PBEsol on r2SCAN+rVV10 geometries gives a substrate-free Hf0.5Zr0.5O2 film 6 cation layers thick, cut parallel to the (-111) plane of the monoclinic P21/c crystal (Hf and Zr in alternate planes, bare, doped with 1 Ca for Hf and 1 O vacancy per 44 Å² cell, dopants in the middle layers) (remark: not checked against measurements) a solution energy (taking up rock-salt CaO and giving off monoclinic HfO2) of 1.414 eV per Ca and a magnitude of the change on doping in the vacuum-level step of 0.11 eV.